Computed values

alpha-quartz silicon(IV) oxide [P3₂21], magnesium at the silicon position next to an interstitial lithium atom, charge +1, spin 1, about C2 symmetry, nucleus: Si with 4 O at 1.60 to 1.63 Å, 3.69 Å from the atom with the most spin, mean of 2 alike by r2SCAN on HSE06 geometries (remark: the ground state is unsure; the isotropic part lacks core polarization) -> isotropic ²⁹Si hyperfine coupling a 2.39 MHz, axial ²⁹Si hyperfine coupling b (A∥ = a + 2b) -0.20 MHz
elemental silicon (Si), substitutional gold next to an interstitial vanadium atom, charge 0, spin 1, about C3v symmetry, nucleus: Si with 4 Si at 2.32 to 2.42 Å and 1 V at 2.51 Å, 2.51 Å from the atom with the most spin, mean of 3 alike by PBEsol on HSE06 geometries (remark: the isotropic part lacks core polarization) -> isotropic ²⁹Si hyperfine coupling a 10.9 MHz, axial ²⁹Si hyperfine coupling b (A∥ = a + 2b) 1.06 MHz
3C-SiC [F-43m], P on Si's site next to a vacancy of Si, 3C polytype, charge -1, spin 1, about Cs symmetry, nucleus: Si with 4 C at 1.82 to 1.91 Å, 1.82 Å from the atom with the most spin, mean of 2 alike by DD-PBE0 on HSE06 geometries (remark: the isotropic part lacks core polarization) -> isotropic ²⁹Si hyperfine coupling a 12.0 MHz, axial ²⁹Si hyperfine coupling b (A∥ = a + 2b) 0.10 MHz
zinc-blende SiGe, tin at the germanium position next to a vacancy on the silicon sublattice, an ordered alloy, charge -1, spin 1/2, about Cs symmetry, nucleus: Si with 4 Ge at 2.40 to 2.46 Å, 4.54 Å from the atom with the most spin by PBEsol on HSE06 geometries (remark: sensitive to the k-mesh; the isotropic part lacks core polarization) -> isotropic ²⁹Si hyperfine coupling a 1.57 MHz, axial ²⁹Si hyperfine coupling b (A∥ = a + 2b) 0.48 MHz
zirconium(IV) silicate (ZrSiO₄) [I4₁/amd], fluorine at the oxygen position, charge 0, spin 1/2, about Cs symmetry, nucleus: Si with 4 O at 1.62 to 1.63 Å, 3.54 Å from the atom with the most spin by HSE06 (remark: this charge is never the stable one; the isotropic part lacks core polarization) -> isotropic ²⁹Si hyperfine coupling a -10.7 MHz, axial ²⁹Si hyperfine coupling b (A∥ = a + 2b) -0.70 MHz
β-trisilicon tetranitride, silicon-on-nitrogen antisite next to titanium at the silicon position, charge +3, spin 1, on the N site with 3 Si at a mean 1.74 Å, about Cs symmetry, nucleus: Si with 4 N at 1.72 to 1.78 Å, 3.99 Å from the atom with the most spin, mean of 2 alike by HSE06 (remark: the isotropic part lacks core polarization) -> isotropic ²⁹Si hyperfine coupling a -4.95 MHz, axial ²⁹Si hyperfine coupling b (A∥ = a + 2b) -0.48 MHz
germanium (Ge), substitutional silicon next to an interstitial hydrogen atom, at the measured lattice, charge 0, spin 1/2, about C3v symmetry, nucleus: Si with 1 H at 1.59 Å and 3 Ge at 2.37 to 2.38 Å, part of the defect, 3.32 Å from the atom with the most spin by PBEsol on HSE06 geometries (remark: this charge is never the stable one; probably depends on the cell's size; the isotropic part lacks core polarization) -> isotropic ²⁹Si hyperfine coupling a -61.2 MHz, axial ²⁹Si hyperfine coupling b (A∥ = a + 2b) -7.22 MHz
h-BN [P63/mmc], Si on B's site, at the measured lattice, charge 0, spin 1/2, about C3v symmetry, nucleus: Si with 3 N at 1.69 Å, part of the defect and with the most spin by r2SCAN on HSE06 geometries (remark: the isotropic part lacks core polarization) -> isotropic ²⁹Si hyperfine coupling a -833 MHz, axial ²⁹Si hyperfine coupling b (A∥ = a + 2b) -61.4 MHz
wurtzite AlN [P63mc], Si on Al's site next to Y on Al's site, charge 0, spin 1/2, about C1 symmetry, nucleus: Si with 4 N at 1.76 to 1.87 Å, part of the defect and with the most spin by PBEsol on HSE06 geometries (remark: the isotropic part lacks core polarization) -> isotropic ²⁹Si hyperfine coupling a -101 MHz, axial ²⁹Si hyperfine coupling b (A∥ = a + 2b) -15.6 MHz
Si2N2O [Cmc21], Cr on Si's site, charge -1, spin 3/2, about C1 symmetry, nucleus: Si with 1 O at 1.63 Å and 3 N at 1.68 to 1.73 Å, 3.08 Å from the atom with the most spin by HSE06 (remark: the isotropic part lacks core polarization) -> isotropic ²⁹Si hyperfine coupling a -6.08 MHz, axial ²⁹Si hyperfine coupling b (A∥ = a + 2b) -0.78 MHz
HfZrO4 [Pc], Si on Hf's site next to a vacancy of O, polar orthorhombic phase, Hf and Zr in alternate (001) planes, charge +1, spin 1/2, on the O site with 2 Hf and 2 Zr at a mean 2.19 Å, about C1 symmetry, nucleus: Si with 5 O at 1.72 to 1.87 Å, part of the defect, 3.79 Å from the atom with the most spin by DD-PBE0 on HSE06 geometries (remark: this charge is never the stable one; the isotropic part lacks core polarization) -> isotropic ²⁹Si hyperfine coupling a -6.28 MHz, axial ²⁹Si hyperfine coupling b (A∥ = a + 2b) -0.38 MHz
zircon-type hafnium(IV) silicate, fluorine at the oxygen position next to phosphorus at the silicon position, charge -1, spin 1/2, about C1 symmetry, nucleus: Si with 4 O at 1.66 to 1.74 Å and 1 P at 2.45 Å, 2.45 Å from the atom with the most spin by PBEsol on HSE06 geometries (remark: this charge is never the stable one; the isotropic part lacks core polarization) -> isotropic ²⁹Si hyperfine coupling a -38.2 MHz, axial ²⁹Si hyperfine coupling b (A∥ = a + 2b) -4.15 MHz